First-principles data

crystal, space group, system, functional, remark, result
gaseous Cu(acac)(CNMe), -, name: (acetylacetonato)(methyl isocyanide)copper, ωB97M-V without VV10//ωB97X-D3(BJ), -, dipole moment μ 5.25 D
quartz (SiO2), "P3221, trigonal", "Al-on-Si substitution next to an Al-on-Si substitution, charge -1, spin 1/2, about C1 symmetry, nucleus: Si with 4 O at 1.58 to 1.62 Å, 3.47 Å from the atom with the most spin", DD-PBE0 on HSE06 geometries, the isotropic part lacks core polarization, ²⁹Si isotropic hyperfine coupling constant 0.54 MHz; b(²⁹Si) (A∥ = a + 2b) -0.34 MHz
clean TiN(100), -, "reaction Hf(NEtMe)4 → C12H31HfN4* + H* (by C-H scission, with the H going to the surface's N; Hf(NEtMe)4 = tetrakis(ethylmethylamido)hafnium), 1.16 nm² surface unit cell, gas-phase pressure of 10 Pa", transition-state theory on optB88-vdW//r2SCAN+rVV10, "r2SCAN+rVV10 missed its lab check on sticking probabilities; crowded by its periodic images; the product can fall back, so it assumes a further step that takes 1 s; with estimated vibrations", "log10(net TOF / s⁻¹) at 150 °C, without competing reactions -13.9; log10(net TOF / s⁻¹) at 250 °C, without competing reactions -11.4; log10(net TOF / s⁻¹) at 350 °C, without competing reactions -9.9; log10(net TOF / s⁻¹) at 450 °C, without competing reactions -11.2"
amorphous In-Ga oxide (In:Ga = 3:1), -, "Ga atom (bonded to 4 O; 3.32 Å from the defect) at an O vacancy holding two H (charge +2; as one H on metal and a hydroxyl; the missing O was bonded to 1 In and 2 Ga; nearest metals Ga at 1.7 Å, Ga at 2.2 Å, In at 2.4 Å, In at 3.2 Å and Ga at 3.4 Å)", r2SCAN, "not checked against measurements; a learned potential made the glass; includes a lasting rearrangement of the glass; without the cell's charged background, about 0.2 eV higher per unit of positive charge; with the core hole its sign may differ", initial-state Ga 1s core-level binding energy shift relative to the Ga average in the defect-free film 0.15 eV; initial-state ΔBE(Ga 1s) vs. the same atom without the defect 0.01 eV
diamond cubic Si, -, "F interstitial next to a C interstitial, charge 0, spin 1/2, about Cs symmetry, nucleus: Si with 1 C at 1.87 Å and 3 Si at 2.32 to 2.47 Å, 1.87 Å from the atom with the most spin", PBEsol on HSE06 geometries, sensitive to the k-mesh, spin-up minus spin-down electron count in the atom's Voronoi cell 0.021 electrons
gas-phase reaction Ge(NEtMe)4 + NH3 → Ge(NH2)(NEtMe)3 + HNEtMe, -, -, PBE0-D3(BJ), -, absolute value of the TS imaginary frequency 1016 cm-1; breaking N-H bond length in the transition state 1.365 Å; breaking Ge-N bond length in the transition state 2.051 Å; N-H distance of the forming bond at the TS 1.201 Å; Ge-N distance of the forming bond at the TS 2.184 Å
Si dangling bond back-bonded to three O atoms near the interface of SiO2 on the polar (0001) and (000-1) faces of 4H-SiC, -, "4.6 Å into the amorphous SiO2 from interface 1, the Si face, (0001), of 4H-SiC against SiO2, total charge 0, reaction: Si• + H2O → Si-OH + H", RPBE, one path at one site in one model; not checked against measurements, ΔE_rxn -0.21 eV
a-Al2O3 on a-SiO2, -, "interstitial H (charge -1; 0.5 Å into the amorphous Al2O3 from the interface; nearest its centre are H at 0.0 Å, Al at 1.6 Å and Al at 2.3 Å) in a stack", PBEsol on HSE06 geometries, atoms' shifts narrowly missed their lab check; one small model of the interface; includes a wider rearrangement of the stack, "initial-state O 1s binding energy shift due to the defect, for a single atom 2.8 Å from the defect centre -0.77 eV; initial-state Si 2p binding energy shift due to the defect, for a single atom 2.9 Å from the defect centre -0.58 eV; initial-state O 1s binding energy shift due to the defect, for a single atom 2.9 Å from the defect centre -0.72 eV; initial-state O 1s binding energy shift due to the defect, for a single atom 3.4 Å from the defect centre -0.99 eV"
a-Si3N4 surface bearing 4.3 NH2 groups and 4.3 NH groups per nm², -, "full inhibitor layer of hexafluoroacetylacetone (enol) (bound by Hhfac + NH2* → C5HO2F6* + NH3), inhibitor coverage 1.7 nm⁻² (molecules), 1.16 nm² cell", HSE06-D3(BJ)//r2SCAN+rVV10, r2SCAN+rVV10 missed its lab check on layers' densities and losses; one patch of a glass that a learned potential made; the slab has a lower form, average ΔE of reaction per molecule -0.58 eV; ΔE_rxn for re-adsorbing the most weakly bound molecule -0.54 eV
amorphous oxide of In and Ga in the atomic ratio 2:1, -, "11 O atoms (those within 4 Å of the defect) at interstitial H (charge -1; as H on metal; nearest metals In at 1.9 Å, In at 2.0 Å, In at 2.4 Å, Ga at 2.7 Å and Ga at 3.2 Å)", r2SCAN, "not checked against measurements; a learned potential made the glass; usually not the lowest form at this charge; without the cell's charged background, about 0.2 eV higher per unit of positive charge", mean initial-state chemical shift in O 1s binding energy with respect to the same sites in the defect-free host -0.09 eV
HfO2, "Pca21, orthorhombic", "Si-on-Hf substitution next to an Al-on-Hf substitution, charge -3, C1 symmetry, local vibrational mode: the highest of 2, mainly a stretch of O-Si", r2SCAN, "its lab check passed, but had no case like this", change in harmonic wavenumber when the defect's silicon-28 atom is replaced by silicon-30 -4.9 cm-1; ¹⁶O → ¹⁸O isotope shift of the harmonic frequency for an O atom 1.68 Å from the defect Si atom -26.1 cm-1
ZrAl3, "I4/mmm, tetragonal", "Zr vacancy defect, ZrAl3 prototype, tI16", r2SCAN + transition-state theory with r2SCAN vibrations, this method missed its lab check on diffusion in compounds, log10 of the defect diffusivity in the basal plane in cm²/s at 300 °C -31.9
gaseous WSCl3, -, name: trichlorosulfidotungsten, ωB97M-V//ωB97X-D3(BJ), -, proportion of W 5d character in the vertically ionised molecular orbital 62 %; proportion of Cl 3p character in the vertically ionised molecular orbital 28 %; proportion of S 3p character in the vertically ionised molecular orbital 7 %; proportion of the orbital vacated on vertical ionisation lying outside the occupied shells of the free atoms 4 %; hole-orbital RMS radius (vertical ionisation) 1.7 Å
a Si dangling bond (backed by two Si and one O) near the interface of SiO2 on Si(001) under 1.5% biaxial tension, -, "0.7 Å into the Si from interface 2, total charge 0, reaction: Si• + H2 → Si-H + H", LC-ωPBE, "one path at one site in one model; the released atom ends up bonded, not free; the same calculation in HSE06 missed its lab check", "EIS − E(DB⁰) − E(H2, gas) 0.55 eV; transition-state energy relative to the isolated neutral dangling bond and gas-phase H2 1.35 eV; ΔE of reaction, isolated reactants to isolated products 1.06 eV"
bare W(110), -, "reaction HfCp(OMe)3 → Hf(C5H5)(OMe)2* + OMe* (HfCp(OMe)3 = (cyclopentadienyl)trimethoxohafnium) at a full inhibitor layer of acetic acid (bound by AcOH → C2H3O2* + ½ H2; 7.4 per nm²), 1.48 nm² cell", optB88-vdW//r2SCAN+rVV10, "not checked against measurements; from a constrained structure, not a true saddle", "energy of the transition state with respect to the separated reactants 6.36 eV; barrier height measured from the adsorbed state 7.06 eV; ETS(inhibited) − ETS(uninhibited), each at its best site 9.18 eV"
gas-phase dissociative electron attachment e⁻ + HMe-amd → CH3NHC(CH3)NCH2⁻ + H, -, "parent molecule: N,N'-dimethylacetamidine", CCSD(T)//ωB97X-D3(BJ), not checked against measurements, 0 K thermochemical threshold energy 3.54 eV
beta-Ga2O3, C2/m, "vacancy of O, on the O site with 4 Ga neighbours at a mean 2.01 Å, net spin 0 μB at charge +2 and 1 μB at charge +1, in a metastable form at charge +1", HSE06, "one charge is never the lowest (negative U); the host also self-traps holes; from an extrapolated curve; such barriers missed their lab check, and real ones can be far lower", Marcus barrier height for hole trapping at the defect with charge +1 2.24 eV
non-crystalline In–Ga–Zn oxide with [In]:[Ga]:[Zn] = 1:1:2, -, "O atom (neighbours Zn at 1.98 Å (which has 3 O), In at 2.08 Å (6 O), In at 2.16 Å (6 O); 3.37 Å from the defect) at an O vacancy (charge 0; the missing O was bonded to 1 In and 2 Zn; nearest metals In at 1.8 Å, Zn at 1.8 Å, Zn at 2.2 Å, Zn at 2.8 Å and In at 3.4 Å)", LAK on r2SCAN geometries, such values missed their lab check; a learned potential made the glass, ¹⁷O QCC (C_Q) 2.84 MHz; ηQ 0.87
gaseous Ta(SiH2F)F4, -, -, ωB97X-D3(BJ), -, μ 1.07 D
4H-SiC, -, "F interstitial next to an Al-on-Si substitution, 4H polytype, charge 0, Cs symmetry, atom: the defect's Al, with 1 F, 4 C and 3 Si as neighbours", r2SCAN, -, "Einstein wavenumber ν̃_E in the stiffest direction with the remaining atoms held fixed 503 cm-1; ν̃_E (intermediate-stiffness axis, all other atoms fixed) 495 cm-1; Einstein wavenumber along the softest principal axis (all other atoms fixed) 440 cm-1"
the gas-phase dissociative ionization e⁻ + NHiPr → MeCH=NH⁺ + CH3 + 2 e⁻, -, parent molecule: isopropylaminyl radical, r2SCAN-D4//ωB97X-D3(BJ), not checked against measurements, 0 K thermochemical threshold energy 9.86 eV
elementary step Si2H6* → SiH3SiH2* + H* on F-covered Mo(110) with 7.1 preadsorbed F atoms per nm², -, 1.12 nm² of surface per periodic cell, harmonic transition-state theory on RPBE//rev-vdW-DF2, "the layer rearranges into a higher form than its reference, and a lower one may exist; an adsorbate has partly split; an adsorbed state may be short-lived; it may split as it lands; the barrier may be far too high, as the path may not begin at the reactant's lowest pose", log₁₀ of the forward rate constant kf (s⁻¹) at 200 °C 8.9; log₁₀ of the forward rate constant kf (s⁻¹) at 300 °C 9.8; log₁₀ of the forward rate constant kf (s⁻¹) at 400 °C 10.4
CO on P's site in free-standing monolayer phosphorene, -, -, dielectric-dependent range-separated hybrid r2SCAN, such values missed their lab check, (-/0) defect level above the top of the valence band 1.15 eV; (-/0) defect level below the bottom of the conduction band 1.00 eV; vacuum-aligned ε(0/-1) -4.61 eV
an interstitial H2 molecule in amorphous In-Ga-Zn oxide (In:Ga:Zn = 2:1:1), -, "Fermi level at the conduction band minimum, against H2 gas", r2SCAN, a learned potential made the glass; not checked against measurements, "σ(E_form) over void-adjacent sites (intact H2, q = 0) 0.17 eV"